DFT results

formula, symmetry, case, method, remark, result
α-Al2O3, R-3c, "interstitial Co, charge 0, spin 1/2, about C1 symmetry, nucleus: O with 4 Al at 1.89 to 2.00 Å and 1 Co at 2.24 Å, 2.24 Å from the atom with the most spin", r2SCAN on HSE06 geometries, this charge is never the stable one; in a test radical the isotropic part was over 25% off the all-electron value, ¹⁷O hyperfine coupling (A_xx + A_yy + A_zz)/3 -36.0 MHz; uniaxial hyperfine constant b of the oxygen-17 nucleus (A∥ = a + 2b) -4.85 MHz
m-HfO2, -, "pair made of Hf-site Zr and O-site C, charge -1, spin 1/2, on the O site with 4 Hf at a mean 2.20 Å, about C1 symmetry, nucleus: O with 4 Hf at 2.13 to 2.28 Å, 2.66 Å from the atom with the most spin", DFT-HSE06, this charge is never the stable one, ¹⁷O hyperfine coupling (A_xx + A_yy + A_zz)/3 -8.89 MHz; uniaxial hyperfine constant b of the oxygen-17 nucleus (A∥ = a + 2b) -4.65 MHz; quadrupolar coupling constant χ of oxygen-17 -0.80 MHz; asymmetry of the EFG tensor 0.55; atomic spin population (Voronoi partitioning) 0.027 electrons; s-orbital spin population in the atom's PAW sphere 0.001 electrons